ωB97M-V/SMD//B3LYP-D4 predicts that the aqueous oxidation of the Ge-H bond of GeH2(GeH3)-H (a cluster model of germanium) by H2O2 (3 further explicit waters, etchant at 1 mol/L, one-step oxidation) (remark: this method missed its lab check; the change with temperature is unreliable; B3LYP-D4 and ωB97M-V disagree, so the saddle may be misplaced; probably too high, as this functional overestimates saddles with a long O-O bond; ωB97M-V's barriers for Ge and SiGe are far above those from measured etch rates) has a Gibbs energy barrier at 80 °C (largest rise from the reactants or any minimum reached first) of 177.4 kJ/mol and a log10 of the Eyring rate per bond in s⁻¹ (80 °C, 1 mol/L of etchant) of -13.4.

HSE06 predicts that an interstitially incorporated N$_{2}$ molecule in amorphous InGaZnO$_{4}$ prepared by melt quenching at 270 K/ps (at a void-edge site hosting molecular N$_{2}$ at q = 0, one N coordinated to In at 2.53 Å, the other not metal-coordinated, E$_{F}$ = E$_{C}$, N$_{2}$ gas reference) (remark: a learned potential made the glass; not checked against measurements; without dispersion; one site in one model) has a formation energy (charge 0) of 0.60 eV.

ωB97M-V//PBE0-D3(BJ) predicts that the gas-phase reaction Ti(OMe)4(PH3) → Ti(OMe)4 + PH3 (remark: not checked against measurements; a ligand is only loosely held) has a bond dissociation enthalpy at 298 K of 10.8 kJ/mol, a Gibbs energy of reaction at 298 K and 1 bar of -22 kJ/mol, a Gibbs energy of reaction at 500 K and 1 bar of -47 kJ/mol and a Gibbs energy of reaction at 700 K and 1 bar of -71 kJ/mol.

HSE06 gives the fluorine-fluorine pair (F$_{\mathrm{i}}$–F$_{\mathrm{i}}$) in 4H-SiC (ground-state configuration in each charge state) (remark: the pair may not be bound; not checked against measurements) a change in formation energy at a hydrostatic volume change of -1.5% (charge -2, Fermi level at the valence band top) of 393 meV, a change in formation energy at a hydrostatic volume change of +1.5% (charge -2, Fermi level at the valence band top) of -381 meV, a change in formation energy at -2% biaxial strain in the (001) plane (charge -2, Fermi level at the valence band top) of 731 meV, a change in formation energy at +2% biaxial strain in the (001) plane (charge -2, Fermi level at the valence band top) of -1062 meV, a change in formation energy at -1% strain under uniaxial stress along [100] in the most favourable orientation (charge -2, Fermi level at the valence band top) of 39 meV and a change in formation energy at +1% strain under uniaxial stress along [100] in the most favourable orientation (charge -2, Fermi level at the valence band top) of -246 meV.

r2SCAN ΔSCF on r2SCAN+rVV10 geometries gives an N atom (bonded to 2 C, and to W of the surface) of intact adsorbed 1,2,4-triazole on bare W(110) (coverage 0.88 per nm²) (remark: not checked against measurements) a core-level N 1s binding-energy shift (relative to N bonded to 2 C in gaseous triazole, after adding the adsorbate-free surface's work function) of -1.91 eV, an initial-state part of the N 1s shift (relative to N bonded to 2 C in gaseous triazole, after adding the adsorbate-free surface's work function) of 1.67 eV and a final-state (screening) part of the N 1s shift (relative to N bonded to 2 C in gaseous triazole, after adding the adsorbate-free surface's work function) of -3.58 eV.

ωB97M-V//PBE0-D3(BJ) gives the gas-phase reaction Hf(OMe)4(OMe2) → Hf(OMe)4 + Me2O (remark: not checked against measurements) a bond dissociation enthalpy at 298 K of 49.3 kJ/mol, a Gibbs energy of reaction at 298 K and 1 bar of 6 kJ/mol, a Gibbs energy of reaction at 500 K and 1 bar of -24 kJ/mol and a Gibbs energy of reaction at 700 K and 1 bar of -53 kJ/mol.

r2SCAN+rVV10 predicts that bis(cyclopentadienyl)dimethylhafnium adsorbed on a full inhibitor layer of acetylacetone (enol) (bound by Hacac + OH* → C5H7O2* + H2O; 3.3 per nm²), less one molecule per cell, on amorphous HfO$_{2}$ film surface with an areal OH density of 6.7/nm² (cell footprint 1.19 nm²) (remark: not checked against measurements; one patch of a glass that a learned potential made) has a molecular adsorption energy (negative if bound) of -0.62 eV.

RPBE on r2SCAN+rVV10 geometries predicts that single Pt adatom on a free-standing pristine 1H-MoTe$_{2}$ monolayer (remark: not checked against measurements; a trap on the path costs more to leave) has a barrier to pass through the sheet from where it lands of 0.90 eV.

r2SCAN+rVV10//rev-vdW-DF2 predicts that the reaction CH$_{3}$C(O)NCH* + O* → CH$_{3}$C(O)NC* + OH* on the Ru(10$\bar{1}$5) surface (remark: the same calculation in rev-vdW-DF2 missed its lab check) has an activation barrier from the separately adsorbed reactants of 1.42 eV.

LDA on r2SCAN+rVV10 geometries gives F substituting for O at the 180° domain wall on (010) in ferroelectric orthorhombic (Pca2_1) Hf$_{0.5}$Zr$_{0.5}$O$_{2}$ (X$_{2}$^- mode changes sign across the DW, polar layers unshifted (locally Pbca), [001] layered cation ordering, q = +1, O_4c site at (0.25, 0.25, 0.25) in the nonpolar reference cell, 1 defect/53 Å² of DW, DW motion by O shifts across the cation plane) (remark: not checked against measurements) a barrier for the same area of wall without the defect of 0.766 eV.

HSE06-D3(BJ)//r2SCAN+rVV10 predicts that the reaction O-H* + Mo(NtBu)2(NMe2)2 → O-Mo(NtBu)2(NMe2)* + HNMe2 (Mo(NtBu)2(NMe2)2 = bis(tert-butylimido)bis(dimethylamido)molybdenum) on amorphous Al2O3 with 7.2 OH per nm² (2.22 nm² cell) (remark: not checked against measurements; one patch of a glass that a learned potential made; the path is probably at a poor site; the slab has a lower form) has a reaction energy (from the separated reactants to the adsorbed products) of -1.40 eV, a reaction energy (from the separated reactants to the separated products) of -0.33 eV and a desorption energy of the gaseous product of 1.07 eV.

r2SCAN+rVV10 predicts that the reaction Cl* + H* → HCl(g) (recombinative desorption) at neighbouring atoms of two dimers in one row (Ge-Cl and Ge-H) on otherwise H-covered Si(001)-2×1, with its top three layers of Ge (cell cross-section 2.36 nm² parallel to the surface) (remark: the saddle may be that of another motion) has a Cl-H distance at the transition state (a bond that the reaction forms) of 1.32 Å, a Ge-H distance at the transition state (a bond that the reaction breaks) of 2.34 Å, a Ge-Cl distance at the transition state (a bond that the reaction breaks) of 3.91 Å and a lower bound on the transition state's imaginary frequency of 141 cm-1.

detailed balance with unit sticking on rev-vdW-DF2 predicts that the PF$_{3}$ adsorbate on Rh(111) (remark: this method missed its lab check on binding energies) has a log10 of the desorption rate constant in s⁻¹ (200 °C) of -1.8, a log10 of the desorption rate constant in s⁻¹ (300 °C) of 1.4 and a log10 of the desorption rate constant in s⁻¹ (400 °C) of 3.5.

RPBE//rev-vdW-DF2 predicts that the reaction TiH(N(CH3)2)2Cl* → Ti(N(CH3)2)2Cl* + H* on Al-terminated γ-TiAl(110) (remark: this method puts whole depositions too far uphill) has a reaction energy (each species adsorbed separately) of -0.14 eV.

r2SCAN predicts that Zn-Ge co-doped wurtzite AlN with 12.5% Zn and 12.5% Ge on the cation sites (cell and ions relaxed to zero stress, one Al$_{36}$Zn$_{6}$Ge$_{6}$N$_{48}$ SQS cell, single ferroelectric domain) (remark: not checked against measurements) has a piezoelectric constant e33 of 1.17 C/m², a piezoelectric constant e31 of -0.52 C/m², a piezoelectric constant e15 of -0.31 C/m² and a piezoelectric constant e31,f of a clamped film of -0.83 C/m².

HSE06 gives H_i near the interface of Si$_{0.75}$Ge$_{0.25}$ pseudomorphically grown on Si(001) (4.1 Å into Si from interface 1, 2 Si bonds at q = +1, 1 Si bonds at q = -1) (remark: one site in one model; its depth differs with its charge; this method missed its lab check) an effective correlation energy U (charge 0) of -0.27 eV.

PW6B95-D3(BJ)//ωB97X-D3(BJ) gives the reactant complex of the gas-phase reaction HN(CH3)2 + SiCl(OSiH3)3 → HCl + Si(OSiH3)3(N(CH3)2) (singlet; second reactant: a molecular model of a chloride; surface modeled: silica) (remark: not checked against measurements) an enthalpy at 298 K relative to the separated reactants of -29.0 kJ/mol.

RPBE on r2SCAN+rVV10 geometries predicts that Au single atom + V_S(top) in free-standing 1T-SnS$_{2}$ monolayer (remark: not checked against measurements) has a barrier to pass through the sheet from where it lands (from above) of 1.69 eV and a barrier to pass through the sheet from where it lands (from below) of 1.41 eV.

a collision-limit estimate on ωB97M-V//PBE0-D3(BJ) gives the gas-phase reaction WBr2 → WBr + Br (remark: not checked against measurements; a ground state's spin is unsure) a log10 of an upper bound on the high-pressure rate constant in s⁻¹ (200 °C) of -25.0, a log10 of an upper bound on the high-pressure rate constant in s⁻¹ (300 °C) of -17.9 and a log10 of an upper bound on the high-pressure rate constant in s⁻¹ (400 °C) of -12.9.

RPBE-D3(0) on r2SCAN+rVV10 geometries predicts that a single H$_{2}$ molecule on a pristine freestanding hexagonal SiO$_{2}$ bilayer (remark: r2SCAN+rVV10 missed its lab check on the few such cases measured; partly strain, at r2SCAN+rVV10's lattice constant) has an energy relative to the free gas (at the transition state for passing through) of 0.173 eV, a barrier to pass through the sheet from its physisorption well of 0.253 eV and a barrier from its well within the opening to the highest point of its way through of 0.277 eV.

r2SCAN+rVV10 predicts that a surface Ti atom (bonded to 5 N, and to O of the adsorbate; 0.2 Å above the adsorbate-free surface's top heavy atom; one of 2 alike) beside reacted H2O2 (split into 2 × OH (on Ti)) on bare TiN(100) (coverage 0.86 per nm²) (remark: other products may be lower) has a shortest bond length Ti-N of 2.13 Å, a longest bond length Ti-N of 2.34 Å and a bond length Ti-O (to the adsorbate) of 1.82 Å.

r2SCAN+rVV10 gives Mg substituting for Zr at the 180° domain wall on (010) in ferroelectric orthorhombic (Pca2_1) ZrO$_{2}$ (opposite tetragonal-mode signs in the two domains, no polar-layer offset (locally Pbca), q = -2, defect at nonpolar parent coordinates (0, 0, 0), 54 Å² of DW per defect) a shortest bond of Mg (at its best place at the wall) of 2.05 Å, a Bader charge of Mg (at its best place at the wall) of 1.78 e, a shortest bond of Mg (in its preferred domain) of 2.05 Å and a Bader charge of Mg (in its preferred domain) of 1.78 e.

rev-vdW-DF2 predicts that BHOC(CH$_{3}$)(CHC(CH$_{3}$)(O))(ads) → BOC(CH$_{3}$)(CHC(CH$_{3}$)(O))(ads) + H(ads) on Ir(211) (remark: this method missed its lab check) has an activation barrier from the adsorbed reactant of 0.35 eV.

RPBE ΔSCF on r2SCAN+rVV10 geometries gives a surface Ni atom (bonded to 4 Si, and to C of the adsorbate; level with the adsorbate-free surface's top heavy atom) beside reacted EtCOOH (split into C3H5O (on Ni and Si) and OH (on Si)) on clean NiSi(010) surface (indexed in Pnma with b as the shortest axis) (surface concentration Γ = 0.89 nm⁻²) (remark: its lab check passed, but had no case like this; the thin slab distorts; the surface is metastable, as it has a lower form; other products may be lower) a core-level Ni 2p3/2 binding-energy shift (relative to the substrate's own line) of -0.72 eV.

r2SCAN-D4//ωB97X-D3(BJ) predicts that gaseous Mo(C6H6)2 (name: bis(benzene)molybdenum) (remark: not checked against measurements) has a vertical ionization energy of 5.30 eV and an adiabatic ionization energy of 5.33 eV.

ωB97M-V//ωB97X-D3(BJ) gives the dissociative (e,2e) reaction of gas-phase CF$_{3}$CO leading to atomic O and rearranged CF$_{3}$C⁺ (parent molecule: trifluoroacetyl radical) (remark: not checked against measurements) a thermochemical threshold energy at 0 K of 16.42 eV.

ωB97M-V//r2SCAN+rVV10 predicts that the etch step (*Ge)(*Si)(*SiH)SiF + HF(g) + H2O(g) → (*Ge)(*Si)SiF2 + *SiH2 + H2O(g) (HF breaking the Si-Si dimer bond, with H2O as the proton's relay; Ge in place of one of the site's Si neighbours) on Si(100)-(2×1), with one H on each dimer atom (1.18 nm² cell) (remark: not checked against measurements) has a co-adsorption energy of both molecules before reaction (negative if bound) of -0.76 eV, a reaction energy (from the separated reactants to the separated products) of -1.64 eV, a reaction energy (from the separated reactants to the adsorbed products, before desorption) of -1.87 eV and a desorption energy of the gaseous product of 0.23 eV.

r2SCAN predicts that Na-B co-doped wurtzite ZnO with 4.17% Na and 4.17% B on the cation sites (no applied stress, one SQS realization with cell contents Zn$_{44}$Na$_{2}$B$_{2}$O$_{48}$) (remark: not checked against measurements) has an electromechanical coupling kt² of 7.1 %.

PBEsol gives Ca-Hf co-doped wurtzite Al$_{0.75}$Sc$_{0.25}$N with 8.33% Ca and 8.33% Hf on the cation sites (no applied stress, one SQS realization with cell contents Al$_{28}$Sc$_{12}$Hf$_{4}$Ca$_{4}$N$_{48}$) a static permittivity perpendicular to c (at fixed strain) of 10.44 and a static permittivity along c (at fixed strain) of 15.48.

r2SCAN+rVV10 gives one He atom in a-Si$_{4}$O$_{5}$N$_{2}$ (at rest in the lowest-energy site of one cell, centered 2.78 Å from the nearest atom of the pristine glass, shortest contact He–O 2.80 Å) (remark: a learned potential made the glass) a harmonic wavenumber of the guest with the glass held still (highest mode) of 180 cm-1, a harmonic wavenumber of the guest with the glass held still (2nd highest mode) of 120 cm-1 and a harmonic wavenumber of the guest with the glass held still (3rd highest mode) of 60 cm-1.

HSE06 gives Rh on In's site in bixbyite In2O3 [Ia-3] (on the 8a site with 6 O neighbours at a mean 2.18 Å) a zero phonon line (hole capture at charge 0) of 1.39 eV, a relaxation energy (hole capture at charge 0) of 0.66 eV, a mean phonon energy (hole capture at charge 0) of 62 meV, a lower bound on the Huang Rhys factor (hole capture at charge 0) of 10.5, a classical barrier to nonradiative capture (hole capture at charge 0) of 0.20 eV and an emission peak if radiative (hole capture at charge 0) of 0.73 eV.

r2SCAN+rVV10 predicts that the band of the antisymmetric N-H stretch of hydrogen-bonded NH2 bonded to Hf and Si (one mode per cell) at the reacting site before the step N-HfCl3* + NH3 → N-HfCl2(NH2)* + HCl (earlier: HfCl4 binds at N-H and loses Cl as HCl) on β-Si3N4(0001) with 6.0 NH2 and 6.0 NH per nm² (1.5 nm² cell) (remark: such values missed their lab check in r2SCAN+rVV10; rough for a hydrogen-bonded group) has an anharmonic wavenumber (Morse estimate) of 3301 cm-1.